First-principles data

Ti4VCN4 [Immm], +1.6% biaxial strain in the (001) plane by GFN1-xTB (tight binding) → strain energy per atom 6.058 meV per atom, mean in-plane stress σ_∥ (positive = tensile) 6.701 GPa
ordered Mg0.5Zn0.5Cl2 [C2/m], +1.6% biaxial strain in the (100) plane, other dimensions held by PBE+D3(BJ) → strain energy per atom 3.222 meV per atom, mean in-plane stress σ_∥ (positive = tensile) 1.430 GPa